Calculated properties

Formula & Case & Method & Remark & Result \\
\hline
amorphous Si₃N₄, surface groups: 4.3 NH₂/nm² + 4.3 NH/nm² & reaction [C2H3O2]* + Ru(EtCp)(dmpd) → dmpd* + [C2H3O2]Ru(EtCp) (Ru(EtCp)(dmpd) = (2,4-dimethylpentadienyl)(ethylcyclopentadienyl)ruthenium) at a full inhibitor layer of acetic acid (bound by AcOH + NH2* → C2H3O2* + NH3; 4.3 per nm²), less one molecule per cell,, 1.16 nm² cell & HSE06-D3(BJ)//r²SCAN+rVV10 & not checked against measurements; from a constrained structure, not a true saddle; its edge-sharing tetrahedra may be unusually reactive; one patch of a glass that a learned potential made; the slab has a lower form & TS energy relative to separated reactants 4.19 eV; E_a from the adsorbed state 5.26 eV \\
a-Ta₂O₅ (4.7 OH/nm²) & reaction RuCp2 → Ru(C5H5)* + C5H5* (RuCp2 = bis(cyclopentadienyl)ruthenium), 1.27 nm² cell & optB88-vdW//r²SCAN+rVV10 & r2SCAN+rVV10 missed its lab check on barriers; one patch of a glass that a learned potential made; the saddle may be that of another motion; the slab has a lower form & E_a from the adsorbed state 2.40 eV; TS energy relative to separated reactants 1.19 eV \\